r2SCAN+D3(BJ) gives Bi4Se2S [R-3m] (at 1.5 GPa) a relative volume variation of -3.834 %.
r2SCAN meta-GGA gives Si2GeSn [R3m] (at 8 GPa) a relative volume variation of -8.718 %.
HSE06 hybrid DFT predicts that ordered Mg0.25Cd0.5Hg0.25Te [P-42m] (at 4 GPa) has a relative volume variation of -8.098 %.
r2SCAN meta-GGA gives Cu2Ti3 [I4/mmm] (at 8 GPa) a relative volume variation of -5.238 %.
r2SCAN meta-GGA gives ordered BeS0.5Se0.5 [I-42d] (at 8 GPa) a relative volume variation of -7.532 %.
r2SCAN meta-GGA gives ordered Ga0.25Al0.75N [P3m1] (at 20 GPa) a relative volume variation of -7.845 %.
r2SCAN meta-GGA predicts that BiTaNa2O6 [R3] (at 2 GPa) has a relative volume variation of -1.368 %.
r2SCAN+D3(BJ) predicts that Zr2Sn2PtS10 [P-3m1] (at 1.5 GPa) has a relative volume variation of -4.069 %.
r2SCAN meta-GGA predicts that InAlO3 [R3m] (at 3 GPa) has a relative volume variation of -1.395 %.
r2SCAN meta-GGA predicts that AlNiRuNb [I-4m2] (at 6 GPa) has a relative volume variation of -2.614 %.
r2SCAN meta-GGA gives Sn3Ge4C [P3m1] (at 6 GPa) a relative volume variation of -7.330 %.
r2SCAN meta-GGA gives AlB4N5 [I-4] (at 6 GPa) a relative volume variation of -1.703 %.
r2SCAN+D3(BJ) gives CS2 [R-3c] (at 8 GPa) a relative volume variation of -31.72 %.
r2SCAN meta-GGA predicts that GaRh2CaSi [I4mm] (at 5 GPa) has a relative volume variation of -3.901 %.
HSE06 hybrid DFT predicts that InGa2Al3Sb6 [P3m1] (at 4 GPa) has a relative volume variation of -6.327 %.
HSE06 hybrid DFT gives wurtzite SiGe [P63mc] (at 4 GPa) a relative volume variation of -4.181 %.